{"formula": "Zr(cyclo[CCHCHCHCH])Cp adsorbed on Si-terminated ZrSi2(021) (axes c < a < b)", "xc": "rev-vdW-DF2", "shortest bond from adsorbate Zr to surface Si [Å]": 2.71, "shortest bond from adsorbate Zr to surface Zr [Å]": 3.20, "shortest bond from adsorbate C to surface Si [Å]": 1.95, "shortest bond from adsorbate C to surface Zr [Å]": 2.56, "longest Zr-C bond length within the adsorbate [Å]": 2.70, "longest C-C bond length within the adsorbate [Å]": 1.45}